{"compound": "Sn₂CaS₄", "space_group": "Cmmm, #65", "method": "r2SCAN+rVV10, for the best-conducting or the mean polarisation", "remark": "above a zero of ε1 at 2.17 eV that is too damped to count", "energy of the lowest plasmon for the best-conducting or the mean polarisation [eV]": 16.55}
{"compound": "Mg3Cd3In", "space_group": "R3", "system": "(10-11) surface", "method": "r2SCAN meta-GGA", "surface energy [J/m2]": 0.63}
{"compound": "TlPbF3", "space_group": "Pnma", "method": "HSE06 hybrid DFT", "calculated least direct gap [eV]": 3.84}
{"compound": "YMg4Nb3", "space_group": "P4/mmm", "method": "r2SCAN meta-GGA", "bulk modulus [GPa]": 58}
{"compound": "CaLiN", "space_group": "Pnma, #62", "method": "r2SCAN meta-GGA", "magnetic moment [μB/atom]": 0.00}
{"compound": "AlFeN₂", "space_group": "I4̄2d, #122", "method": "r2SCAN meta-GGA", "formation energy [eV/atom]": -0.83}
{"compound": "CsRuC₃N₃ (100)", "space_group": "Fm3̄m, #225", "method": "r2SCAN+rVV10", "remark": "may be polar", "surface energy [J/m2]": 0.69}
{"compound": "V₂NiO₆", "space_group": "C2/m, #12", "method": "r2SCAN+U with the gap of HSE06, with independent particles", "film's extinction coefficient k at 193 nm": 1.18, "film's refractive index n at 193 nm": 2.21}
{"compound": "InRh3S6", "space_group": "I41/amd", "system": "temperature: 300", "method": "Boltzmann equation in PET-MAD, on a structure that the potential relaxed and DFT didn't", "mean lattice thermal conductivity at 300 K by the Boltzmann equation in a learned potential [W/(m K)]": 9.31, "lattice thermal conductivity in its best direction at 300 K by the Boltzmann equation in a learned potential [W/(m K)]": 10.22, "lattice thermal conductivity in its worst direction at 300 K by the Boltzmann equation in a learned potential [W/(m K)]": 7.47, "ratio of the best direction's lattice thermal conductivity to the worst's at 300 K by the Boltzmann equation in a learned potential": 1.37, "mean lattice thermal conductivity with one isotope of each element at 300 K by the Boltzmann equation in a learned potential [W/(m K)]": 9.33, "mean width of the phonons, as a share of their frequency, at 300 K by the Boltzmann equation in a learned potential [%]": 0.62}
{"compound": "scheelite-type OsRbO₄", "method": "r2SCAN meta-GGA", "density [g/cm³]": 4.97, "energy above competing phases [meV/atom]": -14, "cohesive energy [eV/atom]": 4.77}
{"compound": "ScSrGe", "space_group": "P4/nmm, #129", "method": "r2SCAN meta-GGA", "formation energy [eV/atom]": -0.71}
{"compound": "Pt₂Te₃", "space_group": "P6₃/mmc, #194", "method": "r2SCAN+D4", "shear modulus [GPa]": 27, "Young's modulus [GPa]": 71}
{"compound": "InTe", "space_group": "Fm3̄m, #225", "method": "r2SCAN, for the best-conducting or the mean polarisation", "photon energy at which transitions between bands give an ε2 of 1 for the best-conducting or the mean polarisation [eV]": 1.68, "energy of the lowest plasmon for the best-conducting or the mean polarisation [eV]": 1.60}
{"compound": "VO₂F", "space_group": "Pmmn, #59", "method": "r2SCAN+rVV10", "density [g/cm³]": 3.29, "energy above competing phases [meV/atom]": 77, "cohesive energy [eV/atom]": 5.47}
{"compound": "Sc₃SeS₂", "space_group": "P3̄m1, #164", "method": "r2SCAN meta-GGA", "formation energy [eV/atom]": -2.01}
{"compound": "Zr₂HfAs₂Te₂", "space_group": "R3̄m, #166", "method": "r2SCAN, from the Fermi surface", "mean plasma frequency [eV]": 3.05}
{"compound": "Hg₂Li", "space_group": "P6₂22, #180", "method": "r2SCAN meta-GGA", "formation energy [eV/atom]": -0.25, "expt.": "Hg2Li (phase not stated): formation enthalpy = -104.4 kJ/mol"}
{"compound": "ScSrNaBr₆", "space_group": "P3̄1c, #163", "method": "HSE06 hybrid DFT", "calculated least direct gap [eV]": 4.61, "calculated band gap with spin-orbit coupling [eV]": 4.44, "density [g/cm³]": 3.57, "energy above competing phases [meV/atom]": 27}
{"compound": "MnLa₂BaSe₅", "space_group": "I4/mcm, #140", "method": "r2SCAN meta-GGA", "volume [Å³/atom]": 27.9}
{"compound": "GaIn₈Ag₃", "space_group": "P422, #89", "method": "r2SCAN meta-GGA", "resistivity times mean free path [10⁻¹⁶ Ω m²]": 12.4, "resistivity times mean free path, along the best axis [10⁻¹⁶ Ω m²]": 12.2, "resistivity times mean free path, along the worst axis [10⁻¹⁶ Ω m²]": 12.7, "spin polarisation of the current, negative for the minority spin [%]": 0.00}
{"compound": "GaAgTl₄Te₄", "space_group": "P4̄2m, #111", "method": "r2SCAN meta-GGA", "energy above competing phases [meV/atom]": 44}
{"compound": "Zr₄O₅F", "space_group": "P4̄2m, #111", "method": "r2SCAN meta-GGA", "density [g/cm³]": 6.72, "energy above competing phases [meV/atom]": 147, "cohesive energy [eV/atom]": 7.00, "states at Fermi level [per eV per atom]": 0.08}
{"compound": "Ag₈Ba", "space_group": "Cmcm, #63", "method": "r2SCAN meta-GGA", "volume [Å³/atom]": 22.4}
{"compound": "KGa5SnAsP5", "space_group": "P3m1", "system": "temperature: 300, mass of: As, mass: 31.0", "method": "Boltzmann equation in the hybrid HSE06, with As's mass set to 31", "mean lattice thermal conductivity at 300 K by the Boltzmann equation in HSE06, with one element's mass changed [W/(m K)]": 12.61, "lattice thermal conductivity in its best direction at 300 K by the Boltzmann equation in HSE06, with one element's mass changed [W/(m K)]": 17.71, "lattice thermal conductivity in its worst direction at 300 K by the Boltzmann equation in HSE06, with one element's mass changed [W/(m K)]": 2.43, "ratio of the best direction's lattice thermal conductivity to the worst's at 300 K by the Boltzmann equation in HSE06, with one element's mass changed": 7.29, "mean lattice thermal conductivity with one isotope of each element at 300 K by the Boltzmann equation in HSE06, with one element's mass changed [W/(m K)]": 13.37, "mean width of the phonons, as a share of their frequency, at 300 K by the Boltzmann equation in HSE06, with one element's mass changed [%]": 0.63}